Computed values

gaseous InH3(OH2), name: aquatrihydridoindium by ωB97M-V//ωB97X-D3(BJ) -> H 1s AO contribution to the ionized MO (vertical ionization) 67 %, In 5p AO contribution to the ionized MO (vertical ionization) 26 %, rms radius of the orbital vacated by ionization without geometry relaxation 1.8 angstrom